| Crystal | Case | Functional | Remark | Nearest-neighbour Ti_ads–Si_surf distance [Å] | Maximum Ti–Cl bond distance in the adsorbate [Å] |
|---|---|---|---|---|---|
| TiCl2 adsorbed on Si-terminated C54-TiSi2(111) precovered with 13.2 Si per nm² | 1.36 nm² cell | rev-vdW-DF2 | the search may have missed a lower arrangement of the layer | 2.49 | 2.24 |